[RPBE//rev-vdW-DF2] P2Rh3 (space group P-4m2, #115) (remark: not checked against measurements; has imaginary modes): ΔG_f at T = 200 °C (harmonic, reference states: solid Rh, black P) = -0.689 eV atom⁻¹, ΔG_f at T = 300 °C (harmonic, reference states: solid Rh, black P) = -0.692 eV atom⁻¹, ΔG_f at T = 400 °C (harmonic, reference states: solid Rh, black P) = -0.694 eV atom⁻¹